Calculated properties

r2SCAN predicts that Sc5O2 (C2/m) has a G of 61 GPa and an elastic modulus (E) of 152 GPa. r2SCAN gives MgBeTe2 (I-42d, No. 122) a G of 23 GPa and an elastic modulus (E) of 60 GPa. r2SCAN gives MgNb3Ru4 (Im-3m, No. 229) a G of 100 GPa and an elastic modulus (E) of 262 GPa. r2SCAN predicts that Ti2MoC2 (C2/m, No. 12) has a G of 99 GPa and an elastic modulus (E) of 254 GPa. In the lab, Mg2SiO4 (Imma) shows a shear modulus of 114 GPa (β, 300 K). In the lab, Mg2SiO4 (orthorhombic, Pnma) shows a Young's modulus of 201 GPa (polycrystal, 293 K). r²SCAN+rVV10 predicts that wadsleyite (Mg2SiO4) has a G of 117 GPa and an elastic modulus (E) of 287 GPa. r2SCAN gives BaMg4Si2 (P42/mnm) a G of 33 GPa and an elastic modulus (E) of 81 GPa. r2SCAN predicts that TaNi9Sb2 (P4/mmm, No. 123) has a G of 84 GPa and an elastic modulus (E) of 221 GPa. r2SCAN predicts that Li3Pd (Fm-3m, No. 225) has a G of 14 GPa and an elastic modulus (E) of 38 GPa. r²SCAN+rVV10 gives Y2Rh3Al (R-3m, No. 166) a G of 52 GPa and an elastic modulus (E) of 140 GPa. r2SCAN gives Ta4W2Mo3 (P-3m1, No. 164) a G of 92 GPa and an elastic modulus (E) of 246 GPa. r2SCAN gives ScMoO4 (P2/c, No. 13) a G of 51 GPa and an elastic modulus (E) of 137 GPa. r²SCAN+rVV10 predicts that AgMg2GaSe4 (I-42m) has a G of 17 GPa and an elastic modulus (E) of 46 GPa.